Cu4TiTe4 (space group I-42m), under uniaxial strain of +0.75% in the [110] direction / r²SCAN (remark: without LO-TO splitting) / top zone-centre optical mode 281 cm⁻¹